DFT results

PBEsol on HSE06 geometries gives Rh_Al in corundum (Al₂O₃) (charge -1, spin 1/2, about C1 symmetry, nucleus: Rh with 6 O at 2.03 to 2.21 Å, part of the defect and with the most spin) (remark: transition-metal guests' couplings missed their lab check; the orbital term is left out, and may be large) a ¹⁰³Rh isotropic hyperfine coupling constant A_iso of 28.0 MHz and an anisotropic ¹⁰³Rh hyperfine constant b (A∥ = a + 2b) of -26.2 MHz.

PBEsol on HSE06 geometries gives interstitial Rh in monoclinic HfO2 (space group P21/c) (charge +2, spin 1/2, about Ci symmetry, nucleus: Rh with 4 O at 2.00 to 2.01 Å and 2 Hf at 2.57 Å, part of the defect and with the most spin) (remark: transition-metal guests' couplings missed their lab check; the orbital term is left out, and may be large) a ¹⁰³Rh isotropic hyperfine coupling constant A_iso of -116 MHz and an anisotropic ¹⁰³Rh hyperfine constant b (A∥ = a + 2b) of -19.2 MHz.